Calculated properties

ScFe₄P₂ in P4₂/mnm, Cu_Fe, 1/16 substitution by r2SCAN -> lattice parameter a 7.186 Å, c-axis length 3.540 Å, doped-site bond distance d_avg, averaged over the 9 nearest neighbours 2.514 Å, change in average atomic volume -0.109 %